{"formula": "(1̄11) surface of monoclinic HfO₂, originally clean, then F-substituted (O replaced by 2 F, 5.3 per nm²)", "case": "recoil ejection of HfF4 from the surface, collective outward-normal kick to HfF₄ including bridging ligands, 3 Hf-O, 1 Hf-F and 4 F-Hf surface bonds, Hf 1.86 Å below the highest atom, 1.31 nm² cell, 0 K", "xc": "r2SCAN molecular dynamics", "remark": "not checked against measurements; may be off, as the trajectory didn't conserve energy well", "estimated residual outward kinetic energy of HfF₃ after escape, for a recoil energy of 15.76 eV [eV]": 0.38}